Density: calculated and measured

Ce3CuSnS7 (P63)
- calculated, r2SCAN: 4.95 g/cm³
- expt.: 5.059 g/cm³ (hexagonal, calculated from X-ray cell)

GeS2 (Fdd2)
- calculated, HSE06: 2.62 g/cm³
- calculated, PBE: 2.576 g/cm³
- calculated, HSEsol: 2.76 g/cm³
- calculated, r2SCAN: 2.725 g/cm³
- calculated, PBEsol: 2.752 g/cm³
- expt.: 3.01 g/cm³ (orthorhombic)
- expt.: 2.94 g/cm³ (orthorhombic, single crystal)
- expt.: 2.942 g/cm³ (orthorhombic, 287 K)

farringtonite Mg3(PO4)2
- calculated, r2SCAN+rVV10: 2.79 g/cm³
- calculated, r2SCAN: 2.76 g/cm³
- calculated, PBE: 2.661 g/cm³
- calculated, HSE06: 2.73 g/cm³
- expt.: 2.76 g/cm³ (farringtonite)
- expt.: 2.74 g/cm³ (monoclinic)

CuAl2-type Cr2B
- calculated, revTPSS: 6.92 g/cm³
- calculated, PBE: 6.77 g/cm³
- calculated, r2SCAN: 6.88 g/cm³
- calculated, PBEsol: 6.96 g/cm³
- expt.: 6.53 g/cm³ (tetragonal)